Calculated properties

- polar orthorhombic (Pca21) HfO$_2$ with Ba on 6.25% of the cation sites and W on 6.25% of the cation sites, 0 GPa, one Hf$_{28}$Ba$_2$W$_2$O$_{64}$ quasirandom supercell, spatially uniform +P to −P switching, cross-plane oxygen motion through Pbcm: HSE06 on r2SCAN+rVV10 geometries calculated energy band gap (at the transition state) 3.61 eV
- polar orthorhombic (Pca21) Hf$_{0.25}$Zr$_{0.75}$O$_2$ with Y on 6.25% of the cation sites and compensating vacancies on 1.56% of the O sites, zero stress, single Zr$_{23}$Hf$_7$Y$_2$O$_{63}$ SQS, lowest-energy unconstrained switching path found, 32 f.u. reversed: HSE06 on r2SCAN+rVV10 geometries calculated energy band gap (at the transition state) 5.31 eV